First-principles data

[DFT-r2SCAN] TiCoGa4Si (P4/mmm): mean atomic volume = 14.7 A^3/atom
[HSEsol] spinel ZnGa2O4 (Fd-3m): mean atomic volume = 10.1 A^3/atom
[r2SCAN+U] Sr16Co7PtMo8O48 (P-1): mean atomic volume = 12.5 A^3/atom
[DFT-r2SCAN] Mg2Ti3O8 (P6_3mc): mean atomic volume = 10.9 A^3/atom